Computed values

* Ag3F6Y in R-3c: hybrid DFT (HSE06) calculated direct gap Eg^dir 3.63 eV, calculated E_gap with SO coupling 3.43 eV
* Sr3Zn2In4 in C2/m: DFT (r2SCAN) ΔHf -0.5 eV/atom
* Cu3Mg4Rh in P4/mmm: DFT (r2SCAN) ratio of absorption cross-section to particle volume for a small sphere suspended in water at wavelengths of 400 to 700 nm 20 μm²/μm³, ratio of absorption cross-section to particle volume for a small sphere suspended in water at wavelengths of 700 to 1350 nm 3.1 μm²/μm³
* Ba5La3S8 in R-3m: r2SCAN+rVV10 shortest La–S bond length 2.97 Å, shortest Ba–S bond length 3.08 Å